Calculated properties

compound & symmetry & case & functional & remark & result \\
\hline
Cd4TeSSe2 & P3m1 & 3 + 3 superlattice & PBEsol & - & theoretical band gap 0.0 eV \\
BiSbSeTe$_2$ & - & 2D sheet, bilayer, one layer rotated by 180°, Te directly above Se & HSE06 & doubtful & ionization potential 5.0 eV \\